{"formula": "rhombohedral TiW₂Si₂C₅", "sg": "No. 160", "xc": "HSE12s+SOC", "density of states within about 0.2 eV of the Fermi level [states/eV per atom]": 0.279}
{"formula": "orthorhombic MnSr₂O₃", "sg": "No. 71", "xc": "HSE06 hybrid DFT", "density of states within about 0.2 eV of the Fermi level [states/eV per atom]": 0.079, "spin polarisation near the Fermi level [%]": -4.50, "largest spin moment on one atom [μB]": 3.466}
{"formula": "rhombohedral NiS", "sg": "No. 166", "xc": "BEEF-vdW", "density of states within about 0.2 eV of the Fermi level [states/eV per atom]": 0.914, "mean Fermi velocity [10⁵ m/s]": 3.255}
{"formula": "tetragonal RuIr", "sg": "No. 141", "xc": "HSE03", "density of states within about 0.2 eV of the Fermi level [states/eV per atom]": 0.746, "mean Fermi velocity [10⁵ m/s]": 7.343}